## cubic PbGe [F-43m], (110) slab, 13.7 Å slab
GGA-PBE results
workfunction: 4.3 eV

## monoclinic YCI [C2/m], 2D sheet, number of layers: 2
r²SCAN+rVV10 results
workfunction: 4.4 eV

## tetragonal Ta2W [P4/mmm], (110) slab, 4.6 Å slab
r²SCAN+rVV10 results
workfunction: 4.7 eV

## ZrTiN2 [R-3m], (10-10) surface, 4.5 Å film
GGA-PBEsol results
workfunction: 3.9 eV

## cubic Li2PtSb [F-43m], (110) slab, 4.5 Å slab
r²SCAN results
workfunction: 3.7 eV

## NiS (nickel monosulfide), (001)-oriented slab, thickness ≈ 14 Å, Te substituted for the outermost S
r²SCAN results
workfunction: 4.1 eV

## monoclinic PdNb2S3Se3 [Cm], 2D sheet, thickness 1 layer
rev-vdW-DF2 results
remark: doubtful
workfunction: 5.6 eV

## WMoN2 [P3m1], (11-20) surface, 7.3 Å film
GGA-PBE results
workfunction: 4.0 eV

## TiNbAl4 [Amm2], (010) surface, 5.9 Å film
revPBE results
workfunction: 3.8 eV

## hexagonal CrP (chromium monophosphide) [P6_3/mmc], (11-20) slab, 4.5 Å slab
LDA results
remark: doubtful
workfunction: 4.8 eV

## trigonal HfMoC [P3m1], (11-20) slab, 7.8 Å slab
GGA-PBE results
workfunction: 3.4 eV

## AgAl3 [C2/m], (010) surface, 7.4 Å film
PW91 results
workfunction: 4.1 eV

## ZrSnSe4 [P2/m], sheet, 1 layer
LDA results
workfunction: 6.1 eV

## NiTe [R-3m], sheet, 3 layers
LDA results
workfunction: 4.7 eV

## EuGe2-type calcium disilicide, (11-20) slab, 3.9 Å slab
GGA-PBEsol results
workfunction: 4.1 eV

## monoclinic PdNb2S6 [C2/m], 2D sheet, number of layers: 2
PBE+D3(BJ) results
workfunction: 5.6 eV

## NbBiCl [P3m1], sheet, 4 layers
LDA results
workfunction: 4.1 eV

## SiSSe, Bi substituting for Se in a sheet, 1 in 12
GGA-PBE results
remark: doubtful
workfunction: 5.2 eV

## orthorhombic Au2InSn [Pmn2_1], (100) slab, 4.0 Å slab
GGA-PBEsol results
workfunction: 4.3 eV

## cubic LaB6 (lanthanum hexaboride) [Pm-3m], (110) slab, 5.8 Å slab
GGA-PBEsol results
workfunction: 5.0 eV
lab value: work function = 2.5 eV (single crystal, (110) face, 298 K, clean, photoelectron spectroscopy)

## C54 titanium digermanide, (010) slab, 4.3 Å slab
r²SCAN results
workfunction: 4.7 eV

## yuanjiangite (AuSn), (11-20) slab, 6.5 Å slab
GGA-PBE results
workfunction: 4.4 eV

## hexagonal Cu3Sn [P6_3/mmc], (0001) slab, 8.5 Å slab
LDA results
remark: doubtful
workfunction: 4.8 eV

## Nb2CS2, 2D sheet
GGA-PBEsol results
workfunction: 5.6 eV

## tetragonal Fe2Co3Al [P4/mmm], (110) slab, 6.1 Å slab
GGA-PBE results
workfunction: 4.8 eV

## PtSi (platinum monosilicide), (100)-oriented slab, thickness ≈ 11 Å, Ge substituted for the outermost Si
GGA-PBE results
workfunction: 4.6 eV

## orthorhombic ZrSi2 (zirconium disilicide) [Cmcm], (110) slab, 10.7 Å slab
LDA results
workfunction: 3.4 eV
lab value: ZrSi2 (Cmcm): work function = 3.95 eV

## monoclinic Ag2CuSn [P2_1/m], (100) slab, 9.8 Å slab
r²SCAN+SOC results
workfunction: 4.4 eV

## monoclinic Si3GeC2 [Cc], (010) slab, 5.1 Å slab
PBE+D3 results
workfunction: 5.0 eV

## monoclinic TiVTe4 [P2/m], 2D sheet, thickness 1 layer
LDA results
workfunction: 4.9 eV

## rock-salt InAs [Fm-3m], (001) surface, 16.9 Å film
PBE+D3(BJ) results
workfunction: 4.5 eV
lab value: InAs (F-43m): work function = 5.07 eV

## rocksalt lutetium mononitride, (001) slab, 14.3 Å slab
GGA-PBE results
workfunction: 3.1 eV